Calculated properties

Calculations on the reaction NHN* → N2* + H* on N-terminated ε-TaN(10-11) with rev-vdW-DF2 (remark: this method missed its lab check) yield a transition-state energy relative to the adsorbed reactant of 1.31 eV.
With rev-vdW-DF2, we obtain for CH3CH2CH2CH2* → CH3CH2CHCH2* + H* on Ru(10-11) (remark: this method missed its lab check) a transition-state energy relative to the adsorbed reactant of 0.19 eV.
Calculations on the reaction Mo(OH)* → MoO* + H* on Si-terminated tetragonal MoSi2(112) with rev-vdW-DF2 (remark: this method missed its lab check) yield a transition-state energy relative to the adsorbed reactant of 1.32 eV.
Calculations on *Al(CH3)ClF → *AlClF + *CH3 on the Al-terminated (110) facet of Al3Ti with optB88-vdW//rev-vdW-DF2 (remark: the same calculation in rev-vdW-DF2 missed its lab check; the top lies below the separated reactants or products) yield a transition-state energy relative to the adsorbed reactant of 0.41 eV and an Ea,app (from the gas-phase reactant) of -1.40 eV.
With RPBE//rev-vdW-DF2, we obtain for CNH2* → NH2* + C* on W(110) a transition-state energy relative to the adsorbed reactant of 0.91 eV.
With rev-vdW-DF2, we obtain for the reaction Ni(dmap)2* → Ni(CH3N(CH3)CH2C(CH3)O)(dmap)* + H* on Si-terminated NiSi2(111) (dmap: 1-dimethylamino-2-propoxide) (remark: this method missed its lab check; only an estimate, as no saddle converged) a transition-state energy relative to the adsorbed reactant of 0.63 eV and an Ea,app (from the gas-phase reactant) of -0.87 eV.
Calculations on the reaction MoCpCl2* → MoCl2* + (Cp)* on Mo(110) with rev-vdW-DF2 (remark: this method missed its lab check; only an estimate, as no saddle converged) yield a transition-state energy relative to the adsorbed reactant of 0.82 eV.
Calculations on CH3CCH* dissociation to CH2CCH* + H* over the Ru/Si-terminated CsCl-type RuSi(110) slab with optB88-vdW//rev-vdW-DF2 (remark: the same calculation in rev-vdW-DF2 missed its lab check) yield a transition-state energy relative to the adsorbed reactant of 0.74 eV and an Ea,app (from the gas-phase reactant) of -0.96 eV.
Calculations on the dissociation of adsorbed AlI4 into adsorbed AlI3 and I on the Al/Sc-terminated Al3Sc(111) surface with optB88-vdW//rev-vdW-DF2 (remark: the same calculation in rev-vdW-DF2 missed its lab check; further bonds break past the saddle) yield a transition-state energy relative to the adsorbed reactant of 0.25 eV.
Calculations on RhO(CH2CHCH2)* → Rh(CH2CHCH2)* + O* on Rh(211) with rev-vdW-DF2 (remark: this method missed its lab check) yield a transition-state energy relative to the adsorbed reactant of 0.48 eV.
With r2SCAN+rVV10//rev-vdW-DF2, we obtain for the reaction OH* → H* + O* on Si-terminated TaSi2(10-12) (remark: the same calculation in rev-vdW-DF2 missed its lab check) a transition-state energy relative to the adsorbed reactant of 0.93 eV.
With optB88-vdW//rev-vdW-DF2, we obtain for CH2CH2CH2C* → CHCH2CH2C* + H* on Ir(111) (remark: the same calculation in rev-vdW-DF2 missed its lab check) a transition-state energy relative to the adsorbed reactant of 0.61 eV.
With rev-vdW-DF2, we obtain for the reaction HN(CH3)2* → N(CH3)2* + H* on Si-terminated CoSi2(111) (remark: this method missed its lab check) a transition-state energy relative to the adsorbed reactant of 0.92 eV and an Ea,app (from the gas-phase reactant) of -0.32 eV.
Calculations on CH3CH2CH(ads) → CH3CH2C(ads) + H(ads) on C54-TiSi2(131) (Si/Ti termination, a < b < c) with rev-vdW-DF2 (remark: this method missed its lab check) yield a transition-state energy relative to the adsorbed reactant of 0.82 eV.
With r2SCAN+rVV10//rev-vdW-DF2, we obtain for the dissociation of adsorbed PH into adsorbed H and P on Co(0001) (remark: the same calculation in rev-vdW-DF2 missed its lab check; the path may rise further; only an estimate, as no saddle converged) a transition-state energy relative to the adsorbed reactant of 0.11 eV.
With optB88-vdW//rev-vdW-DF2, we obtain for the reaction C2H5* → CH3CH* + H* on Si/Ti-terminated Ti5Si3(0001) (remark: the same calculation in rev-vdW-DF2 missed its lab check; the program warned about an electronic state; its magnetic state may differ from rev-vdW-DF2's; the barrier may be too low, as DFT didn't follow the whole path) a transition-state energy relative to the adsorbed reactant of 0.98 eV.
With rev-vdW-DF2, we obtain for the dissociation of adsorbed CHC into adsorbed C2 and H on the Al/Rh-terminated RhAl(110) surface (remark: this method missed its lab check) a transition-state energy relative to the adsorbed reactant of 1.20 eV.
Calculations on the dissociation step *CHCHCHCHCHCHCCH → *CHCHCHCHCCH + *C2H2 on the Al-terminated (001) facet of theta-phase CuAl2 with r2SCAN+rVV10//rev-vdW-DF2 (remark: the same calculation in rev-vdW-DF2 missed its lab check; the surface itself rearranges) yield a transition-state energy relative to the adsorbed reactant of 1.64 eV.
With r2SCAN+rVV10//rev-vdW-DF2, we obtain for the reaction IrCp(CO)2* → Ir(cyclo[CCHCHCHCH])(CO)2* + H* on Si-terminated IrSi(011) (axes b < a < c) (remark: the same calculation in rev-vdW-DF2 missed its lab check) a transition-state energy relative to the adsorbed reactant of 1.05 eV and an Ea,app (from the gas-phase reactant) of -1.69 eV.
Calculations on cyclo[C(CH2)CHCHCHCH]_ads → cyclo[C(CH2)CCHCHCH]_ads + H_ads at the platinum (111) surface with optB88-vdW//rev-vdW-DF2 (remark: the same calculation in rev-vdW-DF2 missed its lab check) yield a transition-state energy relative to the adsorbed reactant of 1.58 eV and an Ea,app (from the gas-phase reactant) of -1.57 eV.
With optB88-vdW//rev-vdW-DF2, we obtain for the surface reaction SiH3Cl* → SiH3* + Cl* on the Si-terminated MnP-type RhSi(011) surface (axes b < a < c) (remark: the same calculation in rev-vdW-DF2 missed its lab check; the saddle is mainly another motion than the bond's breaking) a transition-state energy relative to the adsorbed reactant of 0.01 eV and an Ea,app (from the gas-phase reactant) of -0.54 eV.
Calculations on the reaction AlHI2* → AlI2* + H* on Al-terminated γ-TiAl(110) with rev-vdW-DF2 (remark: this method missed its lab check) yield a transition-state energy relative to the adsorbed reactant of 0.13 eV and an Ea,app (from the gas-phase reactant) of -2.15 eV.
Calculations on the reaction Ru(tmm)(CO)* → Ru(CO)* + tmm* on Al-terminated RuAl(100) (tmm: trimethylenemethane) with rev-vdW-DF2 (remark: this method missed its lab check; DFT didn't follow the whole path; an earlier saddle may be higher) yield a transition-state energy relative to the adsorbed reactant of 0.97 eV.
Calculations on SiFCH3* → CH3* + SiF* on Co/Si-terminated CoSi(100) with rev-vdW-DF2 (remark: this method missed its lab check) yield a transition-state energy relative to the adsorbed reactant of 0.87 eV.
With r2SCAN+rVV10//rev-vdW-DF2, we obtain for the dissociation of adsorbed COH into adsorbed CO and H on the Ni/Si-terminated NiSi(111) surface (remark: the same calculation in rev-vdW-DF2 missed its lab check) a transition-state energy relative to the adsorbed reactant of 0.46 eV.
With optB88-vdW//rev-vdW-DF2, we obtain for the reaction AlH(CH3)2F* → AlH(CH3)F* + CH3* on Al-terminated Al3Ta(110) (remark: the same calculation in rev-vdW-DF2 missed its lab check) a transition-state energy relative to the adsorbed reactant of 0.97 eV.
With r2SCAN+rVV10//rev-vdW-DF2, we obtain for the splitting of an adsorbed C2H6 molecule into 2 CH3 adspecies on Cu(111) (remark: the same calculation in rev-vdW-DF2 missed its lab check) a transition-state energy relative to the adsorbed reactant of 2.86 eV and an Ea,app (from the gas-phase reactant) of 2.58 eV.
Calculations on CH3C* → CH2C* + H* on the Si-terminated Mo3Si(110) surface with RPBE//rev-vdW-DF2 yield a transition-state energy relative to the adsorbed reactant of 0.70 eV.
With optB88-vdW//rev-vdW-DF2, we obtain for the reaction Ti(N(CH3)2)2(NH3)(Cp)* → Ti(N(CH3)2)2(Cp)* + NH3* on N/Ti-terminated TiN(100) (remark: the same calculation in rev-vdW-DF2 missed its lab check) a transition-state energy relative to the adsorbed reactant of 0.08 eV.
Calculations on scission of surface-bound SiH2SiH2 to 2 surface SiH2 on the silicon-terminated (112) facet of tetragonal WSi2 with rev-vdW-DF2 (remark: this method missed its lab check) yield a transition-state energy relative to the adsorbed reactant of 0.84 eV.
With RPBE//rev-vdW-DF2, we obtain for the dissociation of adsorbed CH3N(C)CH2CH2NC into adsorbed CH3N(C)CH2CHNC and H on the Al/Co-terminated CoAl(110) surface a transition-state energy relative to the adsorbed reactant of 1.56 eV.
With RPBE//rev-vdW-DF2, we obtain for scission of CH3CHCH* into CH2CHCH* and H* on the (100) face of the δ phase of Ni2Si terminated by Ni (axes b < a < c) a transition-state energy relative to the adsorbed reactant of 1.04 eV.